Calculated properties

Within PBE, ordered In0.5Ga0.5P (Cm) (-0.75% uniaxial strain along [100]) is found to have a volume of 23.5 Å³/atom.
Measurements on TiO2 (I41/amd) find a band gap of 3.23 eV (anatase). anatase titanium dioxide (I41/amd) was studied in r2SCAN0, where its calculated VBM–CBM gap equals 4.71 eV.
Cs2LiAsI6 (P4/mmm) (+3% biaxial strain in the (001) plane) was studied in PW91, where its density of states within about 0.2 eV of the Fermi energy equals 0.380 states/eV per atom.
In experiments on Fe3Al (Fm-3m), the ordered moment is 2.14 μB (for Fe, Fe I site). Within WC, D03-ordered triiron aluminide is found to have a density of states within about 0.2 eV of the Fermi energy of 0.891 states/eV per atom, an average vF of 2.492 10⁵ m/s, a spin polarization near EF of -43.52 % and a largest local spin magnetic moment μ_spin of 2.359 μ_B.